Calculated properties

According to r2SCAN+rVV10, Ag3 Cl2 Nb1 P2 in Fmm2 has a density ρ of 5.479 g cm⁻³, a nearest-neighbor distance averaged over all atoms of 2.416 Å, a unit-cell edge length a of 8.967 Å, a b-axis lattice constant of 11.05 Å, a unit-cell parameter c of 6.719 Å and a d$_{avg}$ (Ag site to first-shell neighbours) of 2.749 Å.

According to r2SCAN+rVV10, Cr1 Ru2 Y2 in Immm has an E$_f$ of -0.13 eV atom⁻¹.

According to PET-OMAD-S (machine-learned potential), Be3Hg3SeTe5 in P3m1 has a mean atomic volume of 27.0 Å³/atom.

According to GGA-PBEsol, Hg2 Mg2 S1 Se3 in R3m (+1.5% axial strain along [1$\bar{1}$00] at fixed cross-section) has a calculated band gap E$_g$ of 0.00 eV.

According to r2SCAN meta-GGA, Nb3 Pt2 in P6$_3$/mmc has a density of electronic states g(E) within roughly 0.2 eV on either side of the Fermi level of 0.839 states/eV per atom.

According to HSE06 hybrid DFT, Mg2Zn5S7 in R3m has an E$_f$ of -1.14 eV atom⁻¹.

At the GGA-PBEsol level, Cd1 Hg1 S1 Se1 in P3m1 shows a minimum optical phonon frequency ω$_{min}$ at the Γ point (imaginary modes negative) of 26.79 1/cm.

According to MACE-MPA-0 (machine-learned potential), Ge1 In1 La1 N2 O2 in P3m1 (remark: doubtful: the cell is unstable against strain in DFT) has an elastic stiffness constant C$_{44}$ of 14.53 GPa, a Poisson's ratio ν$_H$ in the Hill approximation of 0.447, a polycrystalline longitudinal sound velocity of 4.661 km s⁻¹, a polycrystalline shear wave velocity of 1.441 km s⁻¹ and a Debye characteristic temperature from elastic data of 191.6 K.

At the r2SCAN meta-GGA level, Ga1 N6 Sc3 Y2 in P4mm (at p = 5 GPa) shows a unit-cell edge length a of 3.245 Å, a unit-cell parameter c of 13.80 Å, a density ρ of 5.327 g cm⁻³ and a nearest-neighbor distance averaged over all atoms of 2.182 Å.

At the DFT-LDA level, Co3 Ta1 in R$\bar{3}$m (remark: doubtful: it includes the strain energy of another functional's geometry) shows an E$_f$ of -0.33 eV atom⁻¹.

At the GGA-PBEsol level, O1 P1 Ru1 Y1 in P4/nmm (-1% (001) biaxial strain) shows a density of electronic states g(E) within roughly 0.2 eV on either side of the Fermi level of 0.299 states/eV per atom, an E$_{strain}$ of 2.528 meV/atom and a mean biaxial stress (tension positive) of -2.557 GPa.

According to r2SCAN+rVV10, LaH2Br in R-3m has a CBM effective mass of 2.40 m₀.

At the OFR2 level, As3 B2 In2 Sb1 in Fmm2 (at p = 2 GPa) shows a mean atomic volume of 20.9 Å³/atom.

According to r2SCAN meta-GGA, Cd2HgZnS4 in Cm has a calculated band gap E$_g$ of 1.21 eV.

At the r2SCAN+D3(BJ) level, Cl2 Hf1 I4 Zr1 in C2 (+2% (001) biaxial strain) shows an E$_{strain}$ of 1.111 meV/atom and a mean biaxial stress (tension positive) of 0.333 GPa.

According to HSE06+BSE, F2 O3 Te2 in P$\bar{1}$ has an E$_B$ of the lowest-lying direct exciton of 0.595 eV, an energy of the first bright exciton of 4.251 eV, a threshold energy for strong absorption (10 per micrometer) of 4.085 eV, a reflectance R at λ = 589 nm of 14.83 % and a real part of the complex refractive index at 589 nm of 2.252.

According to DFT-LDA, USbBi in P4/nmm has a net magnetic moment μ of 0.00 μ_B/atom.

According to SCAN, C1 In2 O1 in R$\bar{3}$m (+1.6% (0001) biaxial strain) has a density of electronic states g(E) within roughly 0.2 eV on either side of the Fermi level of 0.100 states/eV per atom.

According to PBEsol+SOC, Al3 Pt1 Ti2 in P6$_3$/mmc (+2% (0001) biaxial strain) (remark: doubtful) has a net magnetic moment μ of 0.14 μ_B/atom.

At the GGA-PBEsol level, Ba5 Hf4 O13 in I4/mmm (uniaxial strain ε = -1% along [001]) shows a CBM effective mass of 0.48 m₀.

At the PBEsol+SOC level, PdF2-type NiF2 in Pa-3 (spins up-up-down-down) shows a largest local magnetic moment (spin contribution) of 1.608 Bohr magnetons, a largest absolute orbital contribution to an atom's magnetic moment of 0.166 Bohr magnetons and an energy relative to the FM-initialized state of -47.16 meV per Ni atom. Experimentally, NiF2 (rutile, P42/mnm) has an ordered moment of 2 μB (for Ni).

At the EAM (force field) level, NiAg4Al5 in P3m1 (remark: doubtful: it relaxed to a cell whose proportions differ from the given one's by over 8%) shows a bulk modulus K of 96 GPa.

According to GGA-PBEsol, Ge1 O6 Pb1 Se1 in P312 (uniaxial strain ε = +0.75% along [0001]) has a calculated band gap E$_g$ of 1.61 eV.

At the MACE-MPA-0 (machine-learned potential) level, Fe2Mn in P-3m1 shows an E$_f$ of 0.06 eV atom⁻¹.